Calculated properties

| compound | space group | measured | functional | magnetic moment per atom [μB/atom] |
|---|---|---|---|---|
| monoclinic K₂Pa₂PuSe₆ | C2/m | - | r2SCAN+rVV10 | 0.73 |
| rhombohedral CeSc(BO₃)₂ | R3̄ | - | r2SCAN+U | 0.10 |
| trigonal HgNi₂I₆ | P3̄1m | - | r2SCAN+U+rVV10 | 0.00 |
| KHg2FeCl8 | P-1 | - | r2SCAN+U+rVV10 | 0.00 |
| triclinic Ba₇Cr(BO₃)₆ | P1̄ | - | r2SCAN+U | 0.06 |
| monoclinic NiPd | C2/m | - | r2SCAN meta-GGA | 0.57 |
| cubic LiEuIrH₆ | F4̄3m | - | r2SCAN meta-GGA | 0.78 |
| triclinic V₆Ga₂Al | P1̄ | - | r2SCAN meta-GGA | 0.00 |
| monoclinic Ti₂VMo₆ | C2/m | - | r2SCAN meta-GGA | 0.07 |
| Ti5Al2 | C2/m | - | r2SCAN meta-GGA | 0.00 |
| tetragonal Hf₅Mn₄Al | P4/mmm | - | r2SCAN meta-GGA | 0.00 |
| Co2ZrAl | Fm-3m | saturation moment per atom 0.152 μB (L2_1) | r2SCAN meta-GGA | 0.00 |
| tetragonal EuPdCuP₂ | I4̄m2 | - | r2SCAN meta-GGA | 1.36 |
| Fe(BF4)3 | P63/m | - | r2SCAN+U+rVV10 | 0.00 |
| cubic Cs₂LiEuCl₆ | Fm3̄m | - | r2SCAN+rVV10 | 0.60 |
| tetragonal Ta₂Co₂Pd | P4/mbm | - | r2SCAN meta-GGA | 0.00 |
| monoclinic Ti₄TaRu | C2/m | - | r2SCAN meta-GGA | 0.00 |
| cubic Rb₂CdNpO₆ | Fm3̄m | - | r2SCAN meta-GGA | 0.10 |
| rhombohedral HfTa₂Mn₉ | R3̄m | - | r2SCAN meta-GGA | 0.00 |
| tetragonal Y₂HfSi₂ | P4/mbm | - | r2SCAN meta-GGA | 0.28 |
| monoclinic K₂Ac₂PaTe₆ | C2/m | - | r2SCAN+rVV10 | 0.09 |
| ScTi2Co3 | P4/mmm | - | r2SCAN meta-GGA | 0.34 |
| orthorhombic CaY₂Au | Cmcm | - | r2SCAN meta-GGA | 0.26 |
| triclinic Ag₃Cl₅F | P1̄ | - | r2SCAN+rVV10 | 0.00 |